Within r2SCAN meta-GGA, Ta solute at the Σ5(210)[001] STGB in fcc Cu (substitutional at a Cu site 1.1 Å from the GB plane, one solute per 0.86 nm²) (remark: this method missed its lab check) is found to have a segregation energy from substitutional solution in bulk copper (negative when the solute is bound) of 0.07 eV.